First-principles data

## rhombohedral As2SnSr [R-3m, #166], (0001) face
r2SCAN results
surface energy: 0.46 J/m2

## monoclinic BiKNa11Nb3O16 [Cm, #8], (20-1) face
r2SCAN results
remark: may be polar
surface energy: 0.51 J/m2

## hexagonal C2VZr [P63/mmc, #194], (10-13) face
r2SCAN results
surface energy: 2.20 J/m2

## tetragonal Al2InZr [I4/mmm, #139], (110) face
r2SCAN results
surface energy: 1.34 J/m2